A neutral vacant S site (Va_S) (site 1 of 2) in WSSe in P-6m2, no. 187 (48-atom cell) was studied in r2SCAN+D3(BJ), where its mean outward shift of the defect site's first shell of neighbours equals -0.051 Å and its largest shift of a host atom equals 0.054 Å.
Within PBE, a neutral Sb vacancy in zinc-blende InSb in F-43m (32-atom cell) is found to have a mean outward shift of the defect site's first shell of neighbours of -0.095 Å and a largest shift of a host atom of 0.710 Å.
Within PBEsol, a neutral vacant Sc site (Va_Sc) (site 3 of 3) in Al2InSc3N6 in P3m1, no. 156 (48-atom cell) is found to have a mean outward shift of the defect site's first shell of neighbours of 0.118 Å and a largest shift of a host atom of 0.123 Å.
Within PBEsol, a neutral vacant O site (Va_O) (site 5 of 5) in NbTaO5 in Pm, no. 6 (28-atom cell) is found to have a mean outward shift of the defect site's first shell of neighbours of 0.308 Å and a largest shift of a host atom of 0.376 Å.
Within PBEsol, neutral antisite Cu on the Al sublattice (Cu_Al) (8-fold site) in Al3Cu2Ir in Cmmm, no. 65 (24-atom cell) is found to have a mean outward shift of the defect site's first shell of neighbours of 0.017 Å and a largest shift of a host atom of 0.052 Å.
A neutral vacant S site (Va_S) (site 1 of 2) in Sn3S2Se4 in P3m1, no. 156 (36-atom cell) was studied in PBE+D3(BJ), where its mean outward shift of the defect site's first shell of neighbours equals 0.037 Å and its largest shift of a host atom equals 0.682 Å.
A neutral vacant Ge site (Va_Ge) (next to 1 Ge and 3 Si) in ordered Ge0.375Si0.625 in Cmm2, no. 35 (32-atom cell) was studied in r²SCAN, where its mean outward shift of the defect site's first shell of neighbours equals -0.283 Å and its largest shift of a host atom equals 0.471 Å.
Neutral antisite C on the N sublattice (C_N) (site 2 of 2) in Hf4CN2 in Cmme, no. 67 (28-atom cell) was studied in PBEsol, where its mean outward shift of the defect site's first shell of neighbours equals -0.001 Å and its largest shift of a host atom equals 0.014 Å.